Calculated properties

Ti2Ni2PtCuAl2 [P-4m2] | r²SCAN | worst-axis ρ_0λ 13.4 ×10⁻¹⁶ Ω m²
HfZr2IrCu2Al3 [Amm2] | r²SCAN | worst-axis ρ_0λ 21.7 ×10⁻¹⁶ Ω m²